First-principles data

Formula & Space group & Theory & Maximum polar-mode LO frequency ω$_{LO}$ [cm^-1] \\
\hline
CoGaCr$_4$S$_8$ & F$\bar{4}$3m & r2SCAN and PBEsol+U & 386 \\
Sc$_6$MoO$_{12}$ & R$\bar{3}$ & r²SCAN & 769 \\